Simulation summary

At the r²SCAN+rVV10 shifted to the HSE06 gap level, SnNTe in P21/c shows an absorption threshold for vertical transitions at α = 10 μm⁻¹ of 1.05 eV, a direct absorption coefficient at 589 nm of 94 per μm and a η_max of an ideal 0.5 μm thick solar cell (direct transitions only) of 30.2 %.
At the r²SCAN+rVV10 shifted to the HSE06 gap level, Pb3P2S8 in P213 shows an absorption threshold for vertical transitions at α = 10 μm⁻¹ of 3.42 eV, a direct absorption coefficient at 589 nm of 0.00 per μm and a η_max of an ideal 0.5 μm thick solar cell (direct transitions only) of 3.3 %.
At the r²SCAN+rVV10 shifted to the HSE06 gap level, Cs2LiAcCl6 in Fm-3m, No. 225 shows an absorption threshold for vertical transitions at α = 10 μm⁻¹ of 7.03 eV, a direct absorption coefficient at 589 nm of 0.00 per μm and a η_max of an ideal 0.5 μm thick solar cell (direct transitions only) of 0.0 %.
At the r²SCAN+U shifted to the HSE06 gap level, HgCoPu2O8 in Cmmm, No. 65 shows an absorption threshold for vertical transitions at α = 10 μm⁻¹ of 1.99 eV and a η_max of an ideal 0.5 μm thick solar cell (direct transitions only) of 21.9 %.
According to r²SCAN+rVV10 shifted to the HSE06 gap, rock-salt RbI in Fm-3m has an absorption threshold for vertical transitions at α = 10 μm⁻¹ of 5.79 eV, a direct absorption coefficient at 589 nm of 0.00 per μm and a η_max of an ideal 0.5 μm thick solar cell (direct transitions only) of 0.0 %.
According to r²SCAN+rVV10 shifted to the HSE06 gap, cubic K2TeCl6 has an absorption threshold for vertical transitions at α = 10 μm⁻¹ of 3.50 eV, a direct absorption coefficient at 589 nm of 0.00 per μm and a η_max of an ideal 0.5 μm thick solar cell (direct transitions only) of 1.4 %.
At the r²SCAN shifted to the HSE06 gap level, Ac2ScGaO6 in Fm-3m, No. 225 shows an absorption threshold for vertical transitions at α = 10 μm⁻¹ of 6.55 eV, a direct absorption coefficient at 589 nm of 0.00 per μm and a η_max of an ideal 0.5 μm thick solar cell (direct transitions only) of 0.0 %.
According to r²SCAN shifted to the HSE06 gap, RaSrCaSeO6 in F-43m has an absorption threshold for vertical transitions at α = 10 μm⁻¹ of 5.76 eV, a direct absorption coefficient at 589 nm of 0.00 per μm and a η_max of an ideal 0.5 μm thick solar cell (direct transitions only) of 0.0 %.
At the r²SCAN+U shifted to the HSE06 gap level, CaV3O5 in P21/m, No. 11 shows an absorption threshold for vertical transitions at α = 10 μm⁻¹ of 1.37 eV and a η_max of an ideal 0.5 μm thick solar cell (direct transitions only) of 32.4 %.
According to r²SCAN+U shifted to the HSE06 gap, Ba2CoWO6 in Fm-3m has an absorption threshold for vertical transitions at α = 10 μm⁻¹ of 4.28 eV, a direct absorption coefficient at 589 nm of 0.00 per μm and a η_max of an ideal 0.5 μm thick solar cell (direct transitions only) of 0.3 %.
At the r²SCAN shifted to the HSE06 gap level, Sc3Al5O12 in Ia-3d, No. 230 shows an absorption threshold for vertical transitions at α = 10 μm⁻¹ of 6.59 eV, a direct absorption coefficient at 589 nm of 0.00 per μm and a η_max of an ideal 0.5 μm thick solar cell (direct transitions only) of 0.0 %.
At the r²SCAN shifted to the HSE06 gap level, CaIn2O4 in Fd-3m, No. 227 shows an absorption threshold for vertical transitions at α = 10 μm⁻¹ of 4.75 eV, a direct absorption coefficient at 589 nm of 0.00 per μm and a η_max of an ideal 0.5 μm thick solar cell (direct transitions only) of 0.0 %.
According to r²SCAN+U shifted to the HSE06 gap, Y3Fe2Ga3O12 garnet has an absorption threshold for vertical transitions at α = 10 μm⁻¹ of 4.30 eV, a direct absorption coefficient at 589 nm of 0.00 per μm and a η_max of an ideal 0.5 μm thick solar cell (direct transitions only) of 0.0 %.
According to r²SCAN+rVV10 shifted to the HSE06 gap, Rb3AsS4 in I-43m has an absorption threshold for vertical transitions at α = 10 μm⁻¹ of 4.00 eV, a direct absorption coefficient at 589 nm of 0.00 per μm and a η_max of an ideal 0.5 μm thick solar cell (direct transitions only) of 0.4 %.
According to r²SCAN shifted to the HSE06 gap, Sr2RuH6 in Fm-3m, No. 225 has an absorption threshold for vertical transitions at α = 10 μm⁻¹ of 5.21 eV, a direct absorption coefficient at 589 nm of 0.00 per μm and a η_max of an ideal 0.5 μm thick solar cell (direct transitions only) of 0.0 %.
At the r²SCAN shifted to the HSE06 gap level, K2B6H6 in Fm-3m, No. 225 shows an absorption threshold for vertical transitions at α = 10 μm⁻¹ of 6.07 eV, a direct absorption coefficient at 589 nm of 0.00 per μm and a η_max of an ideal 0.5 μm thick solar cell (direct transitions only) of 0.0 %.
According to r²SCAN shifted to the HSE06 gap, AgRuF6 in F-43m, No. 216 has an absorption threshold for vertical transitions at α = 10 μm⁻¹ of 3.26 eV, a direct absorption coefficient at 589 nm of 0.00 per μm and a η_max of an ideal 0.5 μm thick solar cell (direct transitions only) of 2.9 %.
According to r²SCAN+U+rVV10 shifted to the HSE06 gap, Rb2MnGeBr6 in Fm-3m, No. 225 has an absorption threshold for vertical transitions at α = 10 μm⁻¹ of 3.46 eV, a direct absorption coefficient at 589 nm of 0.00 per μm and a η_max of an ideal 0.5 μm thick solar cell (direct transitions only) of 3.9 %.
According to r²SCAN shifted to the HSE06 gap, CsBC3BrF9 in P213, No. 198 has an absorption threshold for vertical transitions at α = 10 μm⁻¹ of 8.97 eV, a direct absorption coefficient at 589 nm of 0.00 per μm and a η_max of an ideal 0.5 μm thick solar cell (direct transitions only) of 0.0 %.
At the r²SCAN shifted to the HSE06 gap level, K2LaReO6 in Fm-3m, No. 225 shows an absorption threshold for vertical transitions at α = 10 μm⁻¹ of 3.84 eV, a direct absorption coefficient at 589 nm of 0.00 per μm and a η_max of an ideal 0.5 μm thick solar cell (direct transitions only) of 1.3 %.
According to r²SCAN shifted to the HSE06 gap, Rb2LiLuF6 in Fm-3m, No. 225 has an absorption threshold for vertical transitions at α = 10 μm⁻¹ of 10.71 eV, a direct absorption coefficient at 589 nm of 0.00 per μm and a η_max of an ideal 0.5 μm thick solar cell (direct transitions only) of 0.0 %.
At the r²SCAN shifted to the HSE06 gap level, CuInTi4Se8 in R3m, No. 160 shows an absorption threshold for vertical transitions at α = 10 μm⁻¹ of 1.27 eV and a direct absorption coefficient at 589 nm of 37 per μm.
At the r²SCAN+rVV10 shifted to the HSE06 gap level, C31H16BF13N2 in P1, No. 1 shows an absorption threshold for vertical transitions at α = 10 μm⁻¹ of 2.07 eV and a η_max of an ideal 0.5 μm thick solar cell (direct transitions only) of 11.6 %.
At the r²SCAN shifted to the HSE06 gap level, Rb2NaScF6 in Fm-3m shows an absorption threshold for vertical transitions at α = 10 μm⁻¹ of 9.60 eV, a direct absorption coefficient at 589 nm of 0.00 per μm and a η_max of an ideal 0.5 μm thick solar cell (direct transitions only) of 0.0 %.
At the r²SCAN shifted to the HSE06 gap level, Cs2B6H6 in Fm-3m, No. 225 shows an absorption threshold for vertical transitions at α = 10 μm⁻¹ of 5.49 eV, a direct absorption coefficient at 589 nm of 0.00 per μm and a η_max of an ideal 0.5 μm thick solar cell (direct transitions only) of 0.0 %.
At the r²SCAN+rVV10 shifted to the HSE06 gap level, Fr2RbScCl6 in Fm-3m, No. 225 shows an absorption threshold for vertical transitions at α = 10 μm⁻¹ of 6.04 eV, a direct absorption coefficient at 589 nm of 0.00 per μm and a η_max of an ideal 0.5 μm thick solar cell (direct transitions only) of 0.0 %.
According to r²SCAN+U shifted to the HSE06 gap, Mg31NiO32 in Pm-3m, No. 221 has an absorption threshold for vertical transitions at α = 10 μm⁻¹ of 7.11 eV, a direct absorption coefficient at 589 nm of 0.00 per μm and a η_max of an ideal 0.5 μm thick solar cell (direct transitions only) of 0.0 %.
At the r²SCAN+U shifted to the HSE06 gap level, AlCrF6 in Fm-3m, No. 225 shows an absorption threshold for vertical transitions at α = 10 μm⁻¹ of 6.93 eV, a direct absorption coefficient at 589 nm of 0.00 per μm and a η_max of an ideal 0.5 μm thick solar cell (direct transitions only) of 0.0 %.
According to r²SCAN shifted to the HSE06 gap, Rb2NaDyF6 in Fm-3m, No. 225 has an absorption threshold for vertical transitions at α = 10 μm⁻¹ of 9.81 eV, a direct absorption coefficient at 589 nm of 0.00 per μm and a η_max of an ideal 0.5 μm thick solar cell (direct transitions only) of 0.0 %.
At the r²SCAN shifted to the HSE06 gap level, HfOS in P213, No. 198 shows an absorption threshold for vertical transitions at α = 10 μm⁻¹ of 4.85 eV, a direct absorption coefficient at 589 nm of 0.00 per μm and a η_max of an ideal 0.5 μm thick solar cell (direct transitions only) of 0.0 %.
At the r²SCAN+rVV10 shifted to the HSE06 gap level, Fr2NaLuBr6 in Fm-3m, No. 225 shows an absorption threshold for vertical transitions at α = 10 μm⁻¹ of 5.84 eV, a direct absorption coefficient at 589 nm of 0.00 per μm and a η_max of an ideal 0.5 μm thick solar cell (direct transitions only) of 0.0 %.
At the r²SCAN+U shifted to the HSE06 gap level, Fr2NaCeF6 in Fm-3m, No. 225 shows an absorption threshold for vertical transitions at α = 10 μm⁻¹ of 5.74 eV, a direct absorption coefficient at 589 nm of 0.00 per μm and a η_max of an ideal 0.5 μm thick solar cell (direct transitions only) of 0.0 %.